First-principles data

[EAM (force field)] tetragonal Al4Cu5 (I4/mmm): bulk modulus = 168 GPa
[MACE-MPA-0 (machine-learned potential)] Ru7Ni3 (P-6m2): bulk modulus = 273 GPa
[DFT-HSE06] tetragonal Al4CuRu3 (P4/mmm): bulk modulus = 193 GPa
[SevenNet-0 (machine-learned potential)] orthorhombic AgCuZn2 (Imma): bulk modulus = 93 GPa
[DFT-PBEsol] fluorite calcium fluoride: bulk modulus = 87 GPa; vs lab value: bulk modulus 82.71 GPa (single crystal)
[DFT-r2SCAN] rock-salt lutetium monoselenide (Fm-3m): bulk modulus = 93 GPa
[DFT-PBEsol] monoclinic Zn4Pd2Ba3 (C2/m): bulk modulus = 41 GPa
[DFT-PBEsol] HfNb2P (Cmcm): bulk modulus = 185 GPa
[DFT-PBEsol] tetragonal Nb2TiZr3Sb2 (I4mm): bulk modulus = 131 GPa
[DFT-PBEsol] trigonal BeBaPH (P3m1): bulk modulus = 64 GPa
[EAM (force field)] rhombohedral W2Mo3Al2 (R-3m): bulk modulus = 188 GPa
[PET-MAD-S 1.6 (machine-learned potential)] Nb3Ru3GeSi2 (P-62m): bulk modulus = 209 GPa
[rVV10] ZrTi3Te8 (R-3m): bulk modulus = 29 GPa
[DFT-PBEsol] rhombohedral Zr2HfN (R-3m): bulk modulus = 141 GPa
[DFT-PBEsol] tetragonal In3Sc2La (P4/mmm): bulk modulus = 65 GPa
[DFT-r2SCAN] tetragonal AcBaO2I (I4mm): bulk modulus = 35 GPa
[SevenNet-0 (machine-learned potential)] orthorhombic Zn2MoTi2Zr (Cmmm): bulk modulus = 128 GPa
[DFT-PBEsol] V2CoNi2Si4 (I4mm): bulk modulus = 181 GPa
[MACE-MPA-0 (machine-learned potential)] hexagonal AgCo3 (P-6m2): bulk modulus = 153 GPa
[PET-OMat-S (machine-learned potential)] monoclinic Pt4Mg8YCaSr2 (Cm): bulk modulus = 47 GPa
[N12] tetragonal CuHfSc (P4/nmm): bulk modulus = 93 GPa
[PET-OMat-S (machine-learned potential)] triclinic In3TeSeS2 (P-1): bulk modulus = 38 GPa
[PET-OMat-S (machine-learned potential)] orthorhombic Ni4ZrHf2Si4 (Immm): bulk modulus = 170 GPa
[DFT-PBEsol] trigonal Al2La3Mg (P-3m1): bulk modulus = 46 GPa
[DFT-r2SCAN] monoclinic Y4GeBiTe2 (P2/m): bulk modulus = 62 GPa
[HSE12s] trigonal K2FrF3 (P-3m1): bulk modulus = 31 GPa
[MACE-MPA-0 (machine-learned potential)] monoclinic GaIrSr2O6 (C2/m): bulk modulus = 146 GPa
[MACE-MPA-0 (machine-learned potential)] tetragonal RuMn4Hf5 (P4/mmm): bulk modulus = 140 GPa
[DFT-r2SCAN] trigonal copper gallium telluride (P3m1): bulk modulus = 51 GPa; vs lab value: CuGaTe2 (chalcopyrite, I-42d): bulk modulus 44 GPa
[DFT-PBEsol] Ti2VSi2Ge (Cmmm): bulk modulus = 148 GPa
[DFT-PBEsol] hexagonal Al3RuHf2 (P63/mmc): bulk modulus = 154 GPa
[PET-OMat-S (machine-learned potential)] orthorhombic Ni3Ru2Cu2Mo (Pmm2): bulk modulus = 205 GPa